DFT results

The (010) facet of Hg2MoO3(SeO3) (Pbcm, #57) was studied in r²SCAN, where its surface energy equals 0.38 J/m².

Within GGA-PBEsol, Ba3Al2Ge3 (Cmcm) is found to have a bulk modulus B0 of 33 GPa.

Within r2SCAN, for its lowest face, Li4ZnSi (P-3m1, #164) is found to have a specific surface energy of 0.57 J/m² and a Φ of 2.39 eV.

Within HSE, Zn2GeTe4 (I-42m, #121) is found to have a calculated bandgap of 1.11 eV.

SrPd2Si2(104) surface (I4/mmm, #139) was studied in r²SCAN, where its surface energy equals 1.01 J/m².

Within r²SCAN, the (10-1) surface of monoclinic Li2ZrO3 (C2/c) is found to have a surface energy of 0.97 J/m².

Within r²SCAN, YPdSn2(112) surface (Cmcm, #63) is found to have an electron work function of 4.10 eV.

A neutral copper vacancy (VCu) in ordered CuTe0.75Se0.25 (Pmm2, #25) (Cu-rich) was studied in r²SCAN, where its E_form equals 0.86 eV.